Calculated properties

Compound  Space group  Case  Method  Remark  Result
tetragonal (P42/nmc) Hf0.5Zr0.5O2 with Nd on 18.8% of the cation sites and compensating vacancies on 4.69% of the O sites  -  stress-free, one quasi-random Hf13Zr13Nd6O61 cell  HSE06 on r²SCAN+rVV10 geometries  not checked against measurements; the polar phase is strongly distorted; the tetragonal cell is distorted, and is tetragonal only on average; nearer to cubic than to tetragonal; 4f levels left out  highest filled level relative to the polar Pca21 phase's (aligned at the anions) 0.12 eV; lowest empty level relative to the polar Pca21 phase's (aligned at the anions) 0.26 eV
gas-phase dissociative ionization e⁻ + GaMe2(acac) → GaMe2 + acac⁺ (rearranged) + 2 e⁻  -  acac: acetylacetonato  ωB97M-V//ωB97X-D3(BJ)  not checked against measurements  thermochemical threshold energy at 0 K 12.95 eV
AlN  -  nitrogen-on-aluminum antisite defect, charge -3, spin 1/2, about C1 symmetry, nucleus: N with 4 Al at 1.80 to 2.10 Å, 2.83 Å from the atom with the most spin  DD-PBE0 on HSE06 geometries  -  isotropic ¹⁴N hyperfine coupling a 4.09 MHz; axial ¹⁴N hyperfine coupling b (A∥ = a + 2b) 1.04 MHz; quadrupole coupling eQVzz/h of ¹⁴N -0.60 MHz; net spin on the atom (in its Voronoi cell) 0.018 electrons
β-Si3N4(0001) with mixed OH/NH termination (6.0 and 6.0 groups per nm², respectively)  -  bis(ethylcyclopentadienyl)ruthenium adsorbed on a full inhibitor layer of (dimethylamino)trimethylsilane (bound by SiMe3(NMe2) + H* → SiC3H9* + C2H7N; 2.0 per nm²), less one molecule per cell,, supercell area 1.50 nm², p_gas = 10 Pa  transition-state theory on rev-vdW-DF2//r²SCAN+rVV10  not checked against measurements; the slab has a lower form; with estimated vibrations  log10 of the equilibrium fractional coverage by the intact molecule, ignoring reactions (250 °C) -5.7
porous organosilicate glass (SiCOH) with two methyl groups to three Si (modelled as Si27C18O45H54)  -  reaction Si-O + H2O → Si-OH + H-O of one molecule with one Si-O bond, at one 1.63 Å bond picked as typical, with the attacked Si bonded to 3 O and 1 C, and the leaving O to 2 Si at an angle of 133° to the bond  PBE0-D3(BJ) on r²SCAN+rVV10 geometries  the same calculation in r2SCAN+rVV10 missed its lab check on reaction energies; the glass is a bond-switching model  reaction energy (from the free gas and the empty glass, negative if favourable) 0.07 eV
clean Cu(111) surface  -  reaction [C4H9S]* + HfCp2Cl2 → Cl* + [C4H9S]Hf(C5H5)2Cl (HfCp2Cl2 = dichlorobis(cyclopentadienyl)hafnium) at a full inhibitor layer of butanethiol (bound by BuSH → C4H9S* + ½ H2; 6.1 per nm²), less one molecule per cell,, 1.48 nm² surface unit cell  optB88-vdW//r²SCAN+rVV10  not checked against measurements; an inhibitor lifts off the surface, over an unknown barrier; from a constrained structure, not a true saddle  transition-state energy (relative to the separated reactants) 2.44 eV; activation barrier (from the adsorbed state) 3.28 eV
Al7BN8  Cm  Sn on Al's site, an ordered alloy, on the 4b site with 4 N neighbours at a mean 1.90 Å  DD-RSH-CAM  this method missed its lab check  highest stable charge 1 e; lowest stable charge -1 e
rutile TiO2 with 6 Zr for Ti in 8 formula units  -  one quasi-random cell, stress-free, space group Cm, the ideal rutile cell's axes a ≤ b  r²SCAN+rVV10  not checked against measurements; the cell is polar, so this may be a frozen ferroelectric's response; undoped rutile TiO2 comes out much too soft; includes local shifts around the defects  ionic polarization from formal charges 8.1 μC/cm²
gas-phase protolysis Ni(CH2CHCH2)Cp + HCl → NiCpCl + CH3CHCH2  -  -  ωB97X-D3(BJ)  -  Ni-Cl distance (new bond in the first product) 2.10 Å; Ni-Cl Mayer bond order (new bond in the first product) 1.02; Hirshfeld charge on the Ni in the first product 0.26 e; H-C distance (new bond in the second product) 1.10 Å; H-C Mayer bond order (new bond in the second product) 0.96
amorphous SiO2 surface with an OH density of 4.1 nm⁻²  -  reaction O-H* + Ru(EtCp)2 → O-Ru(EtCp)* + EtCpH (Ru(EtCp)2 = bis(ethylcyclopentadienyl)ruthenium) at a full inhibitor layer of CF3COOH (bound by CF3COOH + OH* → C2O2F3* + H2O; 3.4 per nm²), less one molecule per cell,, 1.45 nm² surface unit cell  rev-vdW-DF2//r²SCAN+rVV10  not checked against measurements; one patch of a glass that a learned potential made; the separated products may be too high; the slab has a lower form  reaction energy (from the separated reactants to the separated products) 2.04 eV
3-atom Ta cluster on the hydroxylated α-Al2O3(0001) surface (bridging OH density 15.3 nm⁻²)  -  lowest-energy structure found, unreacted with the surface  GGA-PBEsol  the same calculation in r2SCAN+rVV10 missed its lab check; rests on an intact structure that is metastable against reacting with the surface  binding energy per atom against isolated adatoms (positive if bound) 3.02 eV; energy to detach one atom as an isolated adatom 4.78 eV; energy per atom relative to the bulk metal 4.28 eV; binding energy per atom against free atoms (positive if bound) 4.66 eV
freestanding Hf0.5Zr0.5O2 membrane with (001) faces and 6 cation layers, derived from the polar oIII polymorph (Pca2_1)  -  polar axis ∥ c, alternating Hf/Zr planes, 1 H2O added per face per 26 Å², +/− faces from as-cut P  LDA on r²SCAN+rVV10 geometries  the same calculation in r2SCAN+rVV10 missed its lab check; the film left that phase as it relaxed, and what it became depends on the search; rough, as the bare film leaves this phase  energy change from the bare film (per H2O taken up, negative if favorable) -2.267 eV
isolated Re⁰–Re⁰ atom pair  -  lowest electronic state found, relative to the separated-atom limit  scalar-relativistic CCSD(T)  not checked against measurements  interaction energy (0.5 Å apart) 5214.6 eV
amorphous indium zinc oxide with an atomic In:Zn ratio of 5:1  -  O vacancy (charge +1; the missing O was bonded to 4 In; nearest metals In at 1.9 Å, In at 2.1 Å, In at 2.4 Å, In at 2.9 Å and In at 3.7 Å)  LAK on r²SCAN geometries  not checked against measurements; a learned potential made the glass; it may ionize in a larger cell; this form is never the stable one in HSE06  standard deviation of the whole ESR pattern from In, Ga and H hyperfine splittings 323.9 mT; standard deviation of the whole ESR pattern from In, Ga and H hyperfine splittings (without the nucleus that adds most) 48.0 mT; participation ratio of the spin (as a share of a cell of about 170 atoms) 0.053
clean Rh(111) surface  -  surface Rh atom (bonded to 9 Rh, and to N of the adsorbate; 0.1 Å above the adsorbate-free surface's top heavy atom) beside intact adsorbed pyridine, adsorbate coverage of 1.01 per nm²  r²SCAN on r²SCAN+rVV10 geometries  -  Bader charge of Rh (ground state) 0.14 e; Bader charge of Rh (with the core hole, counting its charge) 0.01 e
GaN  -  nitrogen-on-gallium antisite defect, net spin moment: 1 μB for charge +3, 0 μB for charge +2  r²SCAN  one charge would lose its carrier to a band; this method missed its lab check  transition level above valence band (+3/+2) -0.17 eV; transition level below conduction band (+3/+2) 2.54 eV
Si2ON2  #36  magnesium at the silicon position  r²SCAN  this charge state isn't settled  Bader charge of the Mg atom (defect charge +4) 1.75 e; Bader charge of the Mg atom (defect charge +2) 1.75 e; Bader charge of the Mg atom (defect charge 0) 1.72 e; Bader charge of the Mg atom (defect charge -2) 1.72 e
gaseous AlCl2(OCH2CF3)  -  -  PBE0-D3(BJ)  -  Al-Cl distance (centre to ligand) 2.085 Å; Al-O distance (centre to ligand) 1.719 Å; intrinsic atomic orbital charge on the central Al 1.18 e; Bader charge on the central Al 2.48 e
reaction NH* + O* → OH* + N* on Si-terminated tetragonal MoSi2(112)  -  -  rev-vdW-DF2  -  N-H distance in the transition state (breaking bond) 1.24 Å; H-O distance in the transition state (forming bond) 1.36 Å; magnitude of the transition state's imaginary frequency (rigid slab) 1157 cm-1; net Bader charge on the adsorbate in the transition state -2.79 e; zero-point correction to the forward barrier -0.14 eV
amorphous indium zinc oxide with an atomic In:Zn ratio of 1:3  -  18 In atoms, defect-free, melt-quenched sample 1  r²SCAN  not checked against measurements; a learned potential made the glass  mean initial-state In 1s binding-energy shift (of the 8 bonded to 5 O, relative to the mean of all) 0.09 eV; mean initial-state In 1s binding-energy shift (of the 9 bonded to 6 O, relative to the mean of all) -0.11 eV
germanium substituting for gallium at the 180-degree domain wall on (10-10) in wurtzite GaN  -  IDB* zigzag wall, q = +1, 99 Å² of wall per defect  r²SCAN on r²SCAN+rVV10 geometries  not checked against measurements; uncorrected for its images' field, which can attract the wall  binding energy to the wall (positive if they attract) 0.105 eV; size of its energy difference between the two domains 0.000 eV
glassy InGaZnO4  -  reaction Zn-O + H2O → Zn-OH + H-O of one molecule with one Zn-O bond, at one 1.89 Å bond picked as typical, with the attacked Zn bonded to 4 O, and the leaving O to 2 Ga and 1 Zn at angles of 114° and 128° to the bond, with the molecule beside it, before it reacts  r²SCAN+rVV10  a learned potential made the glass; other bonds change too  distance from the attacked Zn to the leaving O 1.89 Å; distance from the attacked Zn to the molecule's O 3.37 Å; distance from the molecule's O to the transferred H 1.01 Å; distance from the leaving O to the transferred H 1.46 Å
cross-layer N_SV_S complex in suspended monolayer 2H-MoS2  -  -  r²SCAN+rVV10  not checked against measurements  binding energy (positive if they attract) (between neutral defects) 0.89 eV
Sc(CH3C(O)CHC(CH2)O)* → Sc* + CH3C(O)CHC(CH2)O* over the Al/Sc-terminated Al3Sc (111) surface  -  -  optB88-vdW//rev-vdW-DF2  the same calculation in rev-vdW-DF2 missed its lab check; the saddle has no imaginary mode on a rigid slab; DFT didn't follow the whole path  activation barrier from the adsorbed reactant 1.89 eV